r²SCAN+D3 gives orthorhombic TiO(SO4) (space group Cmcm, no. 63) a net magnetic moment μ of 0.00 μB/atom.
r²SCAN+rVV10 predicts that β-ZnMoO4 has a net magnetic moment μ of 0.00 μB/atom.
hybrid DFT (HSE06) predicts that trigonal MgZn2O3 (magnesium zinc oxide) (space group P-3m1, no. 164) has a net magnetic moment μ of 0.00 μB/atom.
r²SCAN+rVV10 predicts that rhombohedral LiSmSe2 (lithium samarium selenide) (space group R-3m, no. 166) (remark: 4f moments left out) has a net magnetic moment μ of 0.00 μB/atom.
r²SCAN+rVV10 predicts that K2PtSn2 (space group Cmmm) has a net magnetic moment μ of 0.00 μB/atom.
vdW-DF3-opt2 gives orthorhombic Ga9As7S2Cl2 (space group Pmn2_1, no. 31) a net magnetic moment μ of 0.00 μB/atom.
DFT (r2SCAN) gives cubic La6In2C (lanthanum indium carbide) (space group Fm-3m, no. 225) a net magnetic moment μ of 0.16 μB/atom.
r²SCAN+rVV10 predicts that tetragonal Li2AuI3 (lithium gold iodide) (space group P-42_1m, no. 113) has a net magnetic moment μ of 0.00 μB/atom.
DFT (r2SCAN) gives elpasolite Cs2NaLuBr6 (space group Fm-3m) a net magnetic moment μ of 0.00 μB/atom.
DFT (r2SCAN) predicts that trigonal Cs4CdC16 (cesium cadmium carbide) (space group P-3m1, no. 164) has a net magnetic moment μ of 0.00 μB/atom.
r²SCAN+rVV10 gives orthorhombic SnNbO3F (space group Pna2_1, no. 33) a net magnetic moment μ of 0.00 μB/atom.
DFT (r2SCAN) gives hexagonal HfRuP a net magnetic moment μ of 0.00 μB/atom.